Calculated properties

Task: estimate the r2SCAN+rVV10 on rev-vdW-DF2 geometries result for an ordered monolayer of the carboxylic acid C9H18O2 (R-COOH → RCOO* + H*, R = octyl, H* on a surface anion) on bare TiO₂(110) in the rutile structure (remark: not checked against measurements; sensitive to the slab's thickness; a small difference, which magnifies errors).
Answer: reaction energy per added molecule (on going from 2.61 to 3.49 per nm², negative if favourable) -2.1 eV

Q: What does rev-vdW-DF2 give for an ordered monolayer of the thiol C11H24OS (R-SH → RS* + H*, R = 11-hydroxyundecyl, H* on a surface anion) on adsorbate-free AlN(101̄0) (remark: not checked against measurements; a small difference, which magnifies errors)?
A: The reaction energy per added molecule (on going from 2.59 to 3.24 per nm², negative if favourable) is -3.8 eV and the reaction energy per added molecule (on going from 3.24 to 4.32 per nm², negative if favourable) is -4.0 eV.

Task: estimate the rev-vdW-DF2 result for an ordered monolayer of the sulfonic acid C4H10O3S (R-SO3H → RSO3* + H*, R = butyl, H* on a surface anion) on bare SnO₂(110) in the rutile structure (remark: not checked against measurements; sensitive to the slab's thickness; a small difference, which magnifies errors).
Answer: reaction energy per added molecule (on going from 2.33 to 3.11 per nm², negative if favourable) -1.8 eV

Task: estimate the optB88-vdW on rev-vdW-DF2 geometries result for an ordered monolayer of the thiol C2H6S (R-SH → RS* + ½ H2, R = ethyl) on clean Ir(111) (remark: not checked against measurements; a thicker slab probably binds a little more strongly; a small difference, which magnifies errors).
Answer: reaction energy per added molecule (on going from 3.93 to 4.49 per nm², negative if favourable) -1.5 eV and reaction energy per added molecule (on going from 4.49 to 5.24 per nm², negative if favourable) -1.3 eV